Compound & Case & Method & Remark & Result \\
\hline
clean Rh(111) surface & C atom (bonded to 3 H and N; one of 8 alike) of intact adsorbed Hf(NMe2)4, coverage = 1.01/nm2 & r2SCAN+rVV10 & - & minimum C–H bond length 1.09 Å; longest C–H bond length 1.11 Å; C-N bond distance 1.47 Å; z coordinate relative to the highest non-hydrogen atom of the slab without adsorbate 2.8 Å \\
β-Si3N4(0001) with 6.0 NH2 and 6.0 NH per nm² & C atom (in C9H17HfN2; bonded to 3 H and N; one of 4 alike) of the adsorbed product of the step N-H* + HfCp(NMe2)3 → N-Hf(C5H5)(NMe2)2* + HNMe2, coverage 0.67 per nm² & r2SCAN+rVV10 & the product may have lower forms & minimum C–H bond length 1.09 Å; longest C–H bond length 1.10 Å; C-N bond distance 1.46 Å; z coordinate relative to the highest non-hydrogen atom of the slab without adsorbate 3.1 Å \\
hydroxylated β-Ga$_2$O$_3$(010) surface with 5.8 terminal and 5.8 bridging OH groups per nm² & C atom (in C9H24HfN3; bonded to 2 H, N and C; one of 3 alike) of the adsorbed product of the step O-H* + Hf(NEtMe)4 → O-Hf(NEtMe)3* + HNEtMe, coverage = 0.73/nm2 & r2SCAN+rVV10 & the product may have lower forms & minimum C–H bond length 1.09 Å; longest C–H bond length 1.10 Å; C-N bond distance 1.46 Å; bonded C–C distance 1.53 Å; z coordinate relative to the highest non-hydrogen atom of the slab without adsorbate 1.1 Å \\
a-SiO$_2$ (4.1 F/nm²) & C atom (in C4H12HfO4; bonded to 3 H and O; C-O 1.40 Å; one of 3 alike) of reacted Hf(OMe)4 (split into C3H9HfO3 (on O) and CH3O (on Si)), coverage = 0.69/nm2 & r2SCAN+rVV10 & one small patch, and a learned potential made the glass; the surface is metastable, as it has a lower form; other products may be lower & minimum C–H bond length 1.09 Å; longest C–H bond length 1.10 Å; z coordinate relative to the highest non-hydrogen atom of the slab without adsorbate 1.8 Å \\
structurally distorted (100)-oriented cubic TaN with a bare surface & C atom (bonded to 3 H and C; one of 2 alike) of intact adsorbed acetylacetone (enol), coverage = 0.65/nm2 & r2SCAN+rVV10 & the thin slab distorts; the surface is metastable, as it has a lower form; at best metastable, as a reacted form is lower & minimum C–H bond length 1.09 Å; longest C–H bond length 1.10 Å; bonded C–C distance 1.52 Å; z coordinate relative to the highest non-hydrogen atom of the slab without adsorbate 2.6 Å \\
hydroxylated ($\bar{1}$11) face of monoclinic-phase HfO$_2$ bearing 2.3 terminal and 2.3 bridging OH groups per square nanometer & C atom (in C8H8O2Ru; bonded to 2 H and 2 C; one of 2 alike) of the adsorbed product of the step Ru(chd)(CO)3 → Ru(chd)(CO)2* + CO (chd = 1,3-cyclohexadiene), coverage = 0.76/nm2 & r2SCAN+rVV10 & the product may have lower forms & minimum C–H bond length 1.09 Å; longest C–H bond length 1.10 Å; shortest C-C bond distance 1.52 Å; d$_{max}$(C–C) 1.54 Å; z coordinate relative to the highest non-hydrogen atom of the slab without adsorbate 3.5 Å \\
bare (110) face of NiAl & C atom (in CH3; bonded to 3 H, and to Al and 2 Ni of the surface) of reacted InMe3 (split into C2H6In (on Al and Ni) and CH3 (on Al and Ni)), coverage = 1.08/nm2 & r2SCAN+rVV10 & other products may be lower & minimum C–H bond length 1.10 Å; longest C–H bond length 1.11 Å; d(C–Al_surf) 2.16 Å; d(C–Ni_surf) 2.24 Å; z coordinate relative to the highest non-hydrogen atom of the slab without adsorbate 1.6 Å \\
hydroxylated α-Al$_2$O$_3$(0001) termination with 15.3 μ-OH/nm² & C atom (in C8H8O2Ru; bonded to 2 H and 2 C; one of 2 alike) of the adsorbed product of the step Ru(chd)(CO)3 → Ru(chd)(CO)2* + CO (chd = 1,3-cyclohexadiene), coverage = 0.73/nm2 & r2SCAN+rVV10 & the product may have lower forms & minimum C–H bond length 1.09 Å; longest C–H bond length 1.10 Å; shortest C-C bond distance 1.52 Å; d$_{max}$(C–C) 1.54 Å; z coordinate relative to the highest non-hydrogen atom of the slab without adsorbate 5.2 Å \\
Ru(0001), with a quarter layer of O in hcp hollows (2×2) & C atom (bonded to 3 H and C) of intact adsorbed EtI, coverage 0.99 per nm² & r2SCAN+rVV10 & - & minimum C–H bond length 1.09 Å; longest C–H bond length 1.10 Å; bonded C–C distance 1.50 Å; z coordinate relative to the highest non-hydrogen atom of the slab without adsorbate 2.6 Å \\
a-InGaZnO$_4$ functionalized with OH at 6.9 groups/nm² & C atom (in a molecule with no bond to the surface; bonded to 3 H and N; one of 2 alike) of intact adsorbed SiMe3(NMe2), coverage = 0.86/nm2 & r2SCAN+rVV10 & one small patch, and a learned potential made the glass; the surface is metastable, as it has a lower form & minimum C–H bond length 1.09 Å; longest C–H bond length 1.10 Å; C-N bond distance 1.47 Å; z coordinate relative to the highest non-hydrogen atom of the slab without adsorbate 1.3 Å \\
bare Mo(110) & C atom (in C6H13S; bonded to 2 H and 2 C; one of 4 alike) of reacted HexSH (split into C6H13S (on Mo) and H (on Mo)), coverage 0.89 per nm² & r2SCAN+rVV10 & other products may be lower & minimum C–H bond length 1.10 Å; longest C–H bond length 1.11 Å; bonded C–C distance 1.52 Å; z coordinate relative to the highest non-hydrogen atom of the slab without adsorbate 3.5 Å \\
bare RuAl(110) & C atom (in C11H22HfN3; bonded to 3 H and N; one of 6 alike) of reacted HfCp(NMe2)3 (split into C11H22HfN3 (on Al and Ru) and H (on Ru)), coverage 1.00 per nm² & r2SCAN+rVV10 & other products may be lower & minimum C–H bond length 1.09 Å; longest C–H bond length 1.10 Å; C-N bond distance 1.47 Å; z coordinate relative to the highest non-hydrogen atom of the slab without adsorbate 3.0 Å \\
clean W(110) surface & C atom (bonded to 3 H and C) of intact adsorbed HexSH, coverage = 0.88/nm2 & r2SCAN+rVV10 & at best metastable, as a reacted form is lower & minimum C–H bond length 1.09 Å; longest C–H bond length 1.10 Å; bonded C–C distance 1.52 Å; z coordinate relative to the highest non-hydrogen atom of the slab without adsorbate 3.7 Å \\
clean Cu(111) surface & C atom (bonded to 3 H and C; 2.9 Å above the adsorbate-free surface's top heavy atom) of intact adsorbed AlEt3, coverage = 1.14/nm2 & r2SCAN+rVV10 & - & minimum C–H bond length 1.09 Å; longest C–H bond length 1.10 Å; bonded C–C distance 1.53 Å \\
gaseous tetrakis(dimethylamido)zirconium (Zr(NMe2)4) & C atom (bonded to 3 H and N; one of 8 alike), isolated molecule & r2SCAN+rVV10 & - & minimum C–H bond length 1.09 Å; longest C–H bond length 1.10 Å; C-N bond distance 1.44 Å \\
bare Al(111) & C atom (bonded to 3 H and Al; one of 2 alike) of intact adsorbed AlMe2Cl, coverage 0.91 per nm² & r2SCAN+rVV10 & - & minimum C–H bond length 1.09 Å; longest C–H bond length 1.10 Å; C-Al bond distance 1.97 Å; z coordinate relative to the highest non-hydrogen atom of the slab without adsorbate 3.5 Å \\